Simulation summary

Compound; Symmetry; Case; Theory; Remark; Result
Ti2AlN; #194; migration of the carbon interstitial, at rest C takes a site of N and pushes that atom out, at the highest saddle for diffusion within the (001) plane, C next to 3 Al and 2 Ti; r2SCAN; rough, from a coarse k-mesh; defect relaxation volume 0.7 Å^3
alpha-quartz silicon(IV) oxide; -; tin–sodium complex (Sn_{Si}–Na_{i}), in its lowest form at each charge; HSE06; "depends on the cell's size; not checked against measurements"; relaxation volume in charge state 0 43.0 Å^3